Simulation summary

- InGaAl2P4 [Pmm2], neutral In-on-Al antisite, 64-atom cell, from the pure elements: MACE-MPA-0 (machine-learned potential) E_form 0.9 eV
- Zr4SiC2 [P21/m], neutral Si-on-C antisite, 28-atom cell, from the pure elements: PET-OMat-S (machine-learned potential) E_form 1.9 eV
- Sc2Ir5B2Si [#127], neutral Sc vacancy, vs. pure elements, 40 atoms/cell: r2SCAN+SOC (remark: doubtful: it includes the strain energy of another functional's geometry) E_form 3.9 eV
- MnHfF6 [Fm-3m], neutral Hf vacancy, 32-atom cell, from the pure elements: r2SCAN+rVV10 (remark: doubtful: it includes the strain energy of another functional's geometry) E_form 14.1 eV
- YIr6Ge3Si [#187], neutral Ir vacancy (12-fold site), vs. pure elements, 33 atoms/cell: PET-OMAD-S (machine-learned potential) E_form 1.0 eV
- LaYAuZn [#99], neutral Au self-interstitial, vs. pure elements, 32 atoms/cell: SevenNet-0 (machine-learned potential) E_form -0.2 eV
- MgC2O4 [P21/c], neutral O vacancy (2-fold site), 28-atom cell, from the pure elements: DFT-r2SCAN E_form 5.0 eV
- InSbSe3, neutral Sb on the In site in a sheet, vs. pure elements, 35 atoms/cell: DFT (LDA) (remark: doubtful: it includes the strain energy of another functional's geometry) E_form 0.8 eV